First-principles data

HfTaSi2 (Pmm2), at 2.5 GPa by DFT (PBE) → density of states N(E) averaged over approximately EF ± 0.4 eV 0.466 states/eV per atom
Co2Ni2SiGe (Pm, no. 6) by DFT (PBE) → density of states N(E) averaged over approximately EF ± 0.4 eV 0.786 states/eV per atom
Hf2NbTiO8 (P-4m2) by DFT (PBEsol) (remark: doubtful) → density of states N(E) averaged over approximately EF ± 0.4 eV 0.307 states/eV per atom, spin polarisation of the electronic states near the Fermi level 39.36 %, max. atomic spin moment ms 0.376 μ_B
Ta3NbCo8 (R3m, no. 160), +1.5% (0001) biaxial strain by DFT (PBE) → density of states N(E) averaged over approximately EF ± 0.4 eV 1.522 states/eV per atom, spin polarisation of the electronic states near the Fermi level -11.89 %, max. atomic spin moment ms 0.487 μ_B, energy relative to the unstrained structure 7.606 meV per atom, mean in-plane stress σ∥ (positive = tensile) 6.432 GPa
rhenium ditelluride (Pa-3, no. 205), -1.6% (110) biaxial strain by DFT (PBE) → density of states N(E) averaged over approximately EF ± 0.4 eV 0.933 states/eV per atom, spin polarisation of the electronic states near the Fermi level -28.44 %, max. atomic spin moment ms 0.467 μ_B, energy relative to the unstrained structure 8.404 meV per atom, mean in-plane stress σ∥ (positive = tensile) -3.593 GPa
W4As3Te2I3 (Pm, no. 6) by PBE+D3(BJ) → density of states N(E) averaged over approximately EF ± 0.4 eV 0.482 states/eV per atom
Mn2Al2PbSi (P4mm, no. 99), ferromagnetic configuration by rSCAN → density of states N(E) averaged over approximately EF ± 0.4 eV 0.479 states/eV per atom, spin polarisation of the electronic states near the Fermi level -1.57 %, max. atomic spin moment ms 2.301 μ_B
In6N5P (P3m1, no. 156), +1.6% (0001) biaxial strain by DFT (LDA) → density of states N(E) averaged over approximately EF ± 0.4 eV 0.064 states/eV per atom
Ni4B3 (C2/c, no. 15), -2% (001) biaxial strain by DFT (LDA) → density of states N(E) averaged over approximately EF ± 0.4 eV 0.389 states/eV per atom, energy relative to the unstrained structure 10.76 meV per atom, mean in-plane stress σ∥ (positive = tensile) -10.98 GPa
B1 zirconium(III) nitride by DFT (PBEsol) → density of states N(E) averaged over approximately EF ± 0.4 eV 0.315 states/eV per atom, VRH shear modulus G 161.5 GPa, Young's modulus (Voigt–Reuss–Hill average) 404.2 GPa, Poisson's ratio (Hill) 0.251, polycrystalline longitudinal elastic wave velocity vl 8.100 km/s, S-wave velocity of the polycrystalline material 4.669 km/s [expt.: shear modulus 157 GPa (cubic rocksalt), Young's modulus 500 GPa (cubic), Poisson's ratio 0.25]
Ta3V7Ge6 (P-62m, no. 189), +4.5% (10-10) biaxial strain by DFT (PBEsol) → density of states N(E) averaged over approximately EF ± 0.4 eV 0.791 states/eV per atom, energy relative to the unstrained structure 61.35 meV per atom, mean in-plane stress σ∥ (positive = tensile) 14.08 GPa
TaNbMo2Al12 (Pmmm) by DFT (PBEsol) → density of states N(E) averaged over approximately EF ± 0.4 eV 0.407 states/eV per atom